Calculated properties

compound & symmetry & method & result \\
\hline
riotintoite (Al(SO$_4$)(OH)·3H$_2$O) & - & DFT-HSE06 & calculated direct band gap 7.67 eV; calculated E$_{gap}$ with SO coupling 7.65 eV \\
monoclinic Tl3GdBr6 & P21/c & r²SCAN+rVV10 & calculated direct band gap 3.02 eV; calculated E$_{gap}$ with SO coupling 2.74 eV \\
CsNaMg$_2$Sb$_2$ & P4mm & DFT-HSE06 & calculated direct band gap 1.50 eV; calculated E$_{gap}$ with SO coupling 1.21 eV; calculated direct band gap with SOC 1.29 eV \\
Cd$_2$P$_6$O$_{17}$ & P2$_1$/c & DFT-r2SCAN & calculated direct band gap 5.42 eV \\
Bi2SeS2 & R-3m & DFT-HSE06 & calculated direct band gap 1.35 eV; calculated E$_{gap}$ with SO coupling 0.61 eV; calculated direct band gap with SOC 0.61 eV \\
CaCu$_2$S$_2$ & P-3m1 & DFT-HSE06 & calculated direct band gap 2.42 eV; calculated E$_{gap}$ with SO coupling 2.41 eV \\
NaBe2(BO3)F2 & C2 & DFT-HSE06 & calculated direct band gap 7.97 eV; calculated E$_{gap}$ with SO coupling 7.97 eV \\
C21H16Cl2O & P-1 & r²SCAN+rVV10 & calculated direct band gap 1.71 eV \\